Simulation summary

compound, space group, system, functional, result
zirconium tungsten sulfide ZrWS4, "P-6m2, #187", "+2% biaxial strain in (0001), no Poisson relaxation", PBE+D3(BJ), strain energy Es 10.18 meV per atom; mean biaxial stress (tension positive) 4.394 GPa
gallium aluminum phosphide GaAlP2, "P3m1, #156", "ε_[0001] = +1.6%, uniaxial", GFN1-xTB (tight binding), strain energy Es 2.271 meV per atom; uniaxial tensile stress (negative in compression) 2.058 GPa
indium gallium aluminum arsenide InGa3Al2As6, "P3m1, #156", (11-20) in-plane biaxial strain of -0.5%, GFN1-xTB (tight binding), strain energy Es 0.178 meV per atom; mean biaxial stress (tension positive) -0.233 GPa
L12 NiAu3, Pm-3m, -1.5% uniaxial strain along [110], PBEsol, strain energy Es 1.052 meV per atom; uniaxial tensile stress (negative in compression) -1.638 GPa
Pb4S3SnTe2, "I4mm, #107", "ε_[110] = +2%, uniaxial", LDA, strain energy Es 4.287 meV per atom; uniaxial tensile stress (negative in compression) 2.425 GPa
Ga5As4Sb, Imm2, "+1.5% biaxial strain in the (010) plane, other dimensions held", CHGNet 0.3.0 (machine-learned potential), strain energy Es 2.841 meV per atom; mean biaxial stress (tension positive) 1.204 GPa
GeO4Zr, "P2_1/m, #11", "ε_[010] = -2%, uniaxial", SevenNet-l3i5 (machine-learned potential), strain energy Es 2.445 meV per atom; uniaxial tensile stress (negative in compression) -3.312 GPa
elpasolite (AlF6K2Na), -, (110) in-plane biaxial strain of +2%, PBEsol, strain energy Es 2.324 meV per atom; mean biaxial stress (tension positive) 1.761 GPa